When an Al vacancy near the interface of Si3N4 on the polar faces of Al0.25Ga0.75N (3.2 Å into the Al0.25Ga0.75N from interface 1, the metal face, (0001), of Al0.25Ga0.75N against Si3N4, at a site bonded to 4 N) is calculated with HSE06 (remark: one site in one model; the defect moves or rebonds away from this site; this method missed its lab check), the Fermi contact coupling of 14N at the atom carrying the most spin, charge state -1 is 18.1 MHz.
We ran HSE06 on N_i point defect near the interface of a-Al2O3 on a-InGaZn4O7 (1.7 Å into the amorphous InGaZn4O7 from interface 1, bonded to 1 Al + 2 O at charge +3, bonded to 1 O + 3 Zn at charge -1) (remark: one site in one model; its depth differs with its charge; this method missed its lab check) and found that its Fermi contact coupling of 14N at the atom carrying the most spin, charge state +2 is 37.0 MHz.